Calculated properties

formula & symmetry & method & states at the Fermi level [per eV per atom] \\
\hline
Sr-Rh-Pt compound Sr₆RhPt & Amm2, No. 38 & r2SCAN+rVV10 & 0.60 \\
GaSn₂Ge (gallium tin germanide) & I-42d, No. 122 & DFT-r2SCAN & 0.51 \\
Ba3Sn11 & Immm & DFT-r2SCAN & 0.50 \\
YPt₂Si₂ (yttrium platinum silicide) & P4/nmm, No. 129 & DFT-r2SCAN & 0.44 \\